Simulation summary

compound  symmetry  system  method  remark  C_Q(¹⁴N) [MHz]  spin-up minus spin-down electron count in the atom's Voronoi cell [electrons]
beta-Si3N4  P63/m  Ge on N's site, charge +2, spin 1/2, on the N site with 3 Si at a mean 1.73 Å, about C1 symmetry, nucleus: N with 3 Si at 1.70 to 1.75 Å, 2.83 Å from the atom with the most spin  r2SCAN on HSE06 geometries  this charge is never the stable one  -1.71  0.102